BSi₂Ta₆ in Amm2, #38
functional: GGA-PBE
enthalpy of formation: -0.5 eV/atom

Fe2BeB2 in Cmmm
functional: r²SCAN
mean atomic volume: 8 A^3/atom